DFT results

Within GGA-PBEsol, selenium at the tellurium position (SeTe) in HgRbCsTe (F-43m) (1 out of 8) is found to have a substitution energy of -0.1 eV.
Within GGA-PBEsol, Mg2Cd2ZnTe5 (I-4m2) is found to have a formation energy of -0.6 eV per atom.
Within GGA-PBEsol, a neutral Sc-on-Au antisite (8-fold site) in Sc4Au3In (R-3m) (32-atom cell) is found to have a density of states within about 0.4 eV of the Fermi level of 1.019 states/eV per atom.
Within r²SCAN+D3(BJ)+SOC, copper aluminum ditelluride (CuAlTe2) (Pm) is found to have a volume of 26 Å³ per atom.
Within r²SCAN+SOC, the (110) surface of MgZrPdZn (F-43m) (4.6 Å film) is found to have a work function of 3.9 eV.
ordered Zn0.2Cd0.8Se0.2S0.2Te0.6 (Cm) was studied in r²SCAN, where its formation energy equals -0.6 eV per atom.
Within N12, P substituting for Te (site 1 of 3) in Hg2SeTe (P3m1) (1 in 9) is found to have a substitution energy of 1.0 eV.
NbS2 (P42/mnm) was studied in HISS, where its density of states within about 0.4 eV of the Fermi level equals 0.384 states/eV per atom.